{"formula": "P21/c HfO2 with 3.12% of the cations replaced by Ba and 6.25% by Nb", "case": "cell and ions relaxed to zero stress, single Hf29Nb2BaO64 SQS cell", "xc": "r2SCAN+rVV10", "remark": "not checked against measurements", "mean high-frequency relative permittivity": 4.72}
{"formula": "6.25 cat% La-doped t-ZrO2 (P42/nmc) with charge-compensating vacancies on 1.56% of the oxygen sites and dopants filling, one after another, neighboring cation layers normal to the polar-phase b axis", "case": "Zr30La2O63 periodic cell, no epitaxial constraint, relaxed lattice", "xc": "PBEsol", "remark": "not checked against measurements; the tetragonal cell is distorted, and is tetragonal only on average", "mean high-frequency relative permittivity": 5.52}
{"formula": "P21/c-phase HfO2 with 6.25% of cation sites Al, 6.25% of cation sites Y and 3.12% of O sites vacant to compensate charge", "case": "cell and ions relaxed to zero stress, single Hf28Al2Y2O62 SQS cell", "xc": "r2SCAN+rVV10", "remark": "not checked against measurements", "mean high-frequency relative permittivity": 4.41}
{"formula": "tetragonal HfO2:Ge (P42/nmc, Ge at 25% of cations)", "case": "cell and ions relaxed to zero stress, single Hf24Ge8O64 SQS cell", "xc": "PBEsol", "remark": "not checked against measurements; the tetragonal cell is distorted, and is tetragonal only on average; the cell is held, and may deform if free", "mean high-frequency relative permittivity": 4.99}
{"formula": "monoclinic (P21/c) ZrO2 with Gd on 12.5% of the cation sites and Ta on 12.5% of the cation sites", "case": "stress-free, one quasi-random Zr24Gd4Ta4O64 cell", "xc": "r2SCAN+rVV10", "remark": "not checked against measurements", "mean high-frequency relative permittivity": 4.92}
{"formula": "tetragonal (P42/nmc) ZrO2 with Gd on 6.25% of the cation sites and compensating vacancies on 1.56% of the O sites", "case": "clamped to the polar phase's (111) plane at +1% biaxial strain, in its own lowest orientation, one quasi-random Zr30Gd2O63 cell", "xc": "r2SCAN+rVV10", "remark": "not checked against measurements", "mean high-frequency relative permittivity": 5.02}
{"formula": "ZrO2 in the tetragonal P42/nmc structure with Nd replacing 6.25% of the cations, charge-balanced by vacancies on 1.56% of the O sites", "case": "coherent with the (001) plane of the polar phase at +2% biaxial strain, in its own most stable orientation, one SQS supercell (Zr30Nd2O63)", "xc": "r2SCAN", "remark": "not checked against measurements; the tetragonal cell is distorted, and is tetragonal only on average", "mean high-frequency relative permittivity": 4.84}
{"formula": "Sn-doped monoclinic ZrO2 (P21/c) with 3.12% of cation sites substituted", "case": "cell and ions relaxed to zero stress, single Zr31SnO64 SQS cell", "xc": "HSE06", "remark": "not checked against measurements", "mean high-frequency relative permittivity": 4.51}
{"formula": "50 cation% Zr-substituted m-phase HfO2 (P21/c) with sequential dopant filling of contiguous cation layers stacked along the a direction of the polar phase", "case": "Hf16Zr16O64 periodic cell, no epitaxial constraint, relaxed lattice", "xc": "r2SCAN+rVV10", "remark": "not checked against measurements", "mean high-frequency relative permittivity": 4.74}
{"formula": "tetragonal (P42/nmc) HfO2 with Sc on 12.5% of the cation sites and compensating vacancies on 3.12% of the O sites", "case": "clamped to the polar phase's (001) plane at +2% biaxial strain, in its own lowest orientation, one quasi-random Hf28Sc4O62 cell", "xc": "LDA", "remark": "not checked against measurements; the tetragonal cell is distorted, and is tetragonal only on average", "mean high-frequency relative permittivity": 4.98}
{"formula": "polar orthorhombic (Pca21) HfO2 with C on 3.12% of the cation sites", "case": "stress-free, one quasi-random Hf31CO64 cell", "xc": "LDA", "remark": "not checked against measurements", "mean high-frequency relative permittivity": 5.08}
{"formula": "tetragonal HfO2:Ga,Ta (P42/nmc, 12.5% Ga and 12.5% Ta relative to all cations)", "case": "cell and ions relaxed to zero stress, single Hf24Ga4Ta4O64 SQS cell", "xc": "LDA", "remark": "not checked against measurements; the tetragonal cell is distorted, and is tetragonal only on average; the cell is held, and may deform if free", "mean high-frequency relative permittivity": 5.21}